| Crystal | Symmetry | Theory | Calculated bandgap energy [eV] |
|---|---|---|---|
| Al1 Cu4 Sc1 | F-43m, cubic | SCAN+rVV10 | 0.00 |